[HSE06] Ag2 Mn2 Ni1 O6 [#148] (remark: not the ground state): E_form = -1.20 eV atom⁻¹
[LDA] Hf2 N4 Ti1 Zr1 [#12], +1% strain applied along the [100] axis: computed electronic band gap = 0.00 eV